DFT results

quartz (silicon(IV) oxide) in #154, fluorine-vacancy pair (FO–VO), charge 0, spin 1/2, about C1 symmetry, nucleus: O with 2 Si at 1.62 to 1.65 Å, 1.65 Å from the atom with the most spin, the higher in isotropic coupling's size of 2 such; DD-PBE0 on HSE06 geometries; ¹⁷O A<sub>iso</sub>: -14.1 MHz; ¹⁷O dipolar hyperfine coupling T (A∥ = a<sub>iso</sub> + 2T): -9.32 MHz; oxygen-17 quadrupole coupling constant (QCC): -5.43 MHz; local spin population from Voronoi analysis: 0.053 electrons
baddeleyite-type hafnium(IV) oxide, cobalt at an interstitial site (Co<sub>i</sub>), charge +2, spin 1/2, about Ci symmetry, nucleus: O with 4 Hf at 2.16 to 2.27 Å, 2.61 Å from the atom with the most spin, mean of 2 alike; r²SCAN on HSE06 geometries (remark: in a test radical the isotropic part was over 25% off the all-electron value); ¹⁷O A<sub>iso</sub>: -19.0 MHz; ¹⁷O dipolar hyperfine coupling T (A∥ = a<sub>iso</sub> + 2T): -5.07 MHz
sapphire (aluminum(III) oxide), carbon-vacancy pair (CO–VO), charge -1, spin 1/2, about C1 symmetry, nucleus: O with 4 Al at 1.86 to 1.97 Å, 1.86 Å from the atom with the most spin; r²SCAN on HSE06 geometries (remark: in a test radical the isotropic part was over 25% off the all-electron value); ¹⁷O A<sub>iso</sub>: -22.1 MHz; ¹⁷O dipolar hyperfine coupling T (A∥ = a<sub>iso</sub> + 2T): -3.84 MHz